Calculated properties

We ran HSE06 on an O dangling bond (backed by one Si) with added OH near the interface of SiO2 on Si(001) (model 2) (3.8 Å into the a-SiO2 from interface 2) (remark: one site in one model; its depth differs with its charge; the site was built around H, so may be tight; a lower structure may be missing; not checked against measurements) and found that its passivation energy relative to molecular O2 and H2, EF at Si mid-gap, negative when exothermic is -0.67 eV and its energy of the passivation reaction consuming H2O and liberating 1/2 H2, for a Fermi level in the middle of the Si gap (negative values exothermic) is 1.94 eV. When the reaction Nb-O + HF → Nb-F + H-O of one molecule with one Nb-O bond in amorphous Nb2O5 network (in the product, at one 1.88 Å Nb–O bond picked for a low product, with the attacked Nb bonded to 5 O, and the leaving O to 2 Nb at 99° to the bond) is calculated with r²SCAN+rVV10 (remark: a learned potential made the glass; other bonds change too; the molecule splits at another bond first; the attacked bond doesn't fully break), the r(Nb_attacked–O_leaving) is 2.12 Å, the separation between the Nb under attack and the incoming molecule's F is 1.98 Å, the distance of the transferred hydrogen atom from the molecule's fluorine atom is 2.22 Å and the leaving O–transferred H separation is 1.01 Å.